First-principles data

Q: What does r2SCAN give for a (10-11)-oriented surface of MnFeGe (P-62m)?
A: The surface formation energy is 1.40 J/m2.